* clean Rh(111), reaction C5H14NSi* → CH2* + C4H12NSi* at a full inhibitor layer of (dimethylamino)trimethylsilane (bound by SiMe3(NMe2) → SiC5H14N* + ½ H2; 2.0 per nm²), 0.99 nm² cell: transition-state theory on optB88-vdW//r²SCAN+rVV10 (remark: r2SCAN+rVV10 missed its lab check on layers' densities and losses; its electronic state is in doubt; r2SCAN+rVV10's magnetism here may be an artefact; with estimated vibrations) Arrhenius activation energy of the forward reaction (250 °C) 0.28 eV, log10 of the rate constant of the forward reaction in s⁻¹ (250 °C) 10.3, log10 of the forward rate per site in s⁻¹, ignoring the reverse reaction (250 °C) 10.3
* amorphous Si3N4 with 4.3 NH2 and 4.3 NH per 100 Å² of surface, reaction C9H22NO3Si* → C9H20O3Si + NH2* at a full inhibitor layer of (3-aminopropyl)triethoxysilane (bound by APTES → SiC9H22NO3* + H*; 1.7 per nm²), 1.16 nm² cell: transition-state theory on r²SCAN+rVV10 (remark: this method missed its lab check on layers' densities and losses; its edge-sharing tetrahedra may be unusually reactive; one patch of a glass that a learned potential made; the slab has a lower form) Arrhenius activation energy of the forward reaction (250 °C) 2.76 eV, log10 of the prefactor of the forward reaction in s⁻¹ (250 °C) 12.5, log10 of the rate constant of the forward reaction in s⁻¹ (250 °C) -14.1, log10 of the reverse rate constant in s⁻¹ (250 °C) -11.0, Arrhenius activation energy of desorption of the gaseous product (250 °C) 1.07 eV, log10 of the prefactor of desorption of the gaseous product in s⁻¹ (250 °C) 19.8